We ran WC on Ba4CdSnAs4 [Cm, no. 8] (remark: doubtful: it includes the strain energy of another functional's geometry) and found that its mixing enthalpy with respect to Cmc21 Ba2CdAs2 and Cmc21 Ba2SnAs2 is 40.87 meV per atom.